With r²SCAN+rVV10, we obtain for P42/nmc-phase Hf0.5Zr0.5O2 whose cation sites are 3.12% Ca and whose O sites are 1.56% vacant, the vacancies compensating the dopant (Zr16Hf15CaO63 SQS supercell, one configuration, matched to the polar phase's (111) plane at -2% biaxial strain, own lowest-energy orientation) (remark: the tetragonal cell is distorted, and is tetragonal only on average) a cell volume per cation of 33.20 Å3 and an average in-plane normal stress, (σ_1 + σ_2)/2, tension positive of -3.7 GPa.

With PBEsol, we obtain for Mg and W co-doped wurtzite AlN (12.5% and 4.17% of cation sites, respectively) (stress-free, Al40Mg6W2N48 SQS supercell, one configuration, monodomain) (remark: the same calculation in r2SCAN+rVV10 missed its lab check) a piezoelectric strain coefficient d33 of 10.4 pm/V, a piezoelectric strain coefficient d31 of -3.8 pm/V, a piezoelectric strain coefficient d15 of -3.0 pm/V and a d33,f piezo coefficient of a clamped thin film (c-axis direction) of 7.31 pm/V.

Calculations on a pair of neutral Cd and Re atoms in vacuum (classical trajectories on the repulsive branch of the lowest potential curve found, at the stated c.m. energy) with scalar-relativistic CCSD(T) (remark: not checked against measurements; less sure, as one determinant describes the pair poorly) yield a transport cross section at 100 eV of 5.47 Å².

With r2SCAN, we obtain for an unsupported (110) film with a thickness of 3.96 nm, made of copper dialuminide (CuAl2) (I4/mcm) ([001] transport at 300 K, 37-atomic-layer slab with two Al-terminated surfaces, each cleaved 1.35 Å above the underlying Al layer) (remark: not checked against measurements) a Sharvin conductance per width G_Sh/W at a Fermi-level offset of -0.2 eV of 39.8 G₀/nm, a Sharvin conductance per width G_Sh/W at a Fermi-level offset of -0.1 eV of 41.8 G₀/nm, a Sharvin conductance per width G_Sh/W at a Fermi-level offset of +0.1 eV of 43.3 G₀/nm and a Sharvin conductance per width G_Sh/W at a Fermi-level offset of +0.2 eV of 44.2 G₀/nm.

Calculations on an O atom (bonded to 3 Al at 1.79 to 2.17 Å; 5.1 Å from the defect's centre; 4.7 Å into the amorphous Al2O3 from the interface at the N face (000-1) of GaN) at an O vacancy (charge 0; 4.8 Å into the amorphous Al2O3 from the interface at the Ga face (0001) of GaN) in a stack of (0001) GaN capped with Al2O3 with PBEsol ΔSCF on HSE06 geometries (remark: atoms' shifts narrowly missed their lab check; one small model of the interface; the glass has partly ordered) yield an O 1s core-level shift relative to the same atom in the defect-free structure of -0.03 eV, a ΔE_B^initial(O 1s) vs. the same atom without the defect of -0.02 eV and a core-hole screening contribution to the O 1s shift with respect to the same atom in the absence of the defect of -0.01 eV.

Calculations on the gas-phase dissociative electron attachment e⁻ + PHMe → PH + CH3⁻ with CCSD(T)//ωB97X-D3(BJ) (remark: not checked against measurements) yield a 0 K thermochemical threshold energy of 2.74 eV.

Calculations on La2 Rh3 Si5 (Ibam) (after r2SCAN structural relaxation, unit cell with c < a < b) with LAK + Boltzmann transport with a constant mean free path (remark: the same calculation in r2SCAN missed its lab check) yield a normal Hall coefficient at 295 K (low field along a, negative for n-type conduction) of -3.88 ×10⁻¹⁰ m³/C, an ordinary low-field Hall coefficient R_H for B ∥ b at 295 K (negative for electrons) of -4.04 ×10⁻¹⁰ m³/C, a low-field ordinary R_H (295 K, H ∥ c) of -5.44 ×10⁻¹⁰ m³/C and a direction-averaged ordinary low-field Hall coefficient R_H at 295 K (negative for electrons) of -4.45 ×10⁻¹⁰ m³/C.

With rev-vdW-DF2, we obtain for the CO2 adsorption complex on clean Ru(0001) (molecular adsorbate, areal density 0.99 nm⁻²) a shortest C-Ru bond length between adsorbate and surface of 2.09 angstrom.

Calculations on the etch step (*Si)SiCl3 + H(g) → *Si• + SiHCl3(g) (H• breaking the last Si-Si back bond) on Si(111) with one H on each top Si atom (1.15 nm² supercell) with RPBE//r²SCAN+rVV10 (remark: r2SCAN+rVV10 missed its lab check on barriers; no saddle was found; semilocal DFT tends to lower or remove radicals' barriers) yield an overall barrier including desorption (largest rise from any state to a later one) of 0.00 eV.

Calculations on the second intermediate in the aqueous cleavage of the Si-N bond of Si(OH)3-NH2 (a cluster model of silicon nitride) by water (helped by H3PO4) (3 further explicit waters, etchant at 1 mol/L, associative path; at this point: adduct) with ωB97M-V/SMD//B3LYP-D4 yield a Si(central)–N(leaving) Wiberg index of 0.42, an IAO atomic charge at the Si centre of 1.86 e and an IAO charge on the leaving N of -0.76 e.

With r2SCAN, we obtain for an O atom (bonded to 3 In; 2.87 Å from the defect) at an O vacancy (charge 0; the missing O was bonded to 1 In and 2 Zn; nearest metals Zn at 1.7 Å, Zn at 1.7 Å, In at 2.5 Å, Ga at 3.6 Å and Zn at 3.6 Å) in a-InGaZnO4 obtained at a quenching rate of 270 K ps⁻¹ (remark: not checked against measurements; a learned potential made the glass; with the core hole its sign may differ) an initial-state O 1s core-level binding energy shift relative to the O average in the defect-free film of -0.24 eV and an initial-state O 1s core-level binding energy shift relative to the same atom in the defect-free structure of -0.01 eV.

With r²SCAN+rVV10//rev-vdW-DF2, we obtain for the reaction MoH2Cp2* + O* → MoH2(cyclo[CCHCHCHCH])(Cp)* + OH* on Mo(111) (remark: this method puts whole depositions too far uphill) a ΔE of reaction with adsorbates at infinite separation of -1.36 eV.

With rev-vdW-DF2, we obtain for AlCl3* dissociation to AlCl2* + Cl* on the RhAl(110) surface exposing both Al and Rh (remark: it probably has a faster way to split) an Al-Cl bond length in the transition state (breaking bond) of 2.92 angstrom, a modulus of the imaginary harmonic frequency of the transition structure on a rigid slab of 7 1/cm, a q_ads(TS), net Bader charge of -0.14 e and an E_ZPE(TS) − E_ZPE(IS) of -0.01 eV.

Calculations on wurtzite AlN with Sc on 27.1% of the cation sites ((0001) film at +1% biaxial strain, one quasi-random Al35Sc13N48 cell, uniform polarization reversal through the layered hexagonal structure) with r²SCAN+rVV10 (remark: not checked against measurements) yield an energy barrier to polarisation reversal, ΔE_b of 206.5 meV per formula unit and an energy of the switched state relative to the initial state, with the dopant sites unchanged of 2.9 meV per formula unit.

With r²SCAN+rVV10//rev-vdW-DF2, we obtain for CH3CH2CH(a) → CH3CH2C(a) + H(a) on the Pt(111) facet (remark: the same calculation in rev-vdW-DF2 missed its lab check; the saddle has no imaginary mode on a rigid slab; the saddle is mainly another motion than the bond's breaking) an energy barrier for the surface reaction from the adsorbed initial state of 0.15 eV.

With RPBE at r²SCAN's lattice, we obtain for B on Si's site in β-Si3N4 (P63/m) (charge -1, Cs symmetry, local vibrational mode: the highest of 3, mostly of atoms other than the defect's B, in a phonon gap) (remark: its lab check passed, but had no case like this) a harmonic frequency of 821 1/cm.